Calculated properties

At the PBEsol level, epsilon-tantalum nitride [P-62m, No. 189] (+0.8% biaxial strain in the (0001) plane) (remark: without LO-TO splitting) shows a highest phonon wavenumber at q = 0 (without LO–TO splitting) of 685 cm⁻¹.